Simulation summary

- HfSnO4 [I-4m2], -0.8% biaxial strain in the (110) plane: vdW-DF3-opt2 theoretical minimum vertical band gap 3.237 eV